First-principles data

Compound; Space group; System; Method; Remark; σ_p (direct multiphonon, 300 K, q = -2) [cm²]
monoclinic HfO2; P21/c; Cd on Hf's site, net spin 1 μB at charge -1 and 0 μB at charge -2; r2SCAN + one-dimensional multiphonon theory with HSE06 coupling; "one charge is never the lowest (negative U); the host also self-traps holes; from an extrapolated curve; other routes probably dominate; such values missed their lab check badly, and real capture can be far faster"; 1.4e-15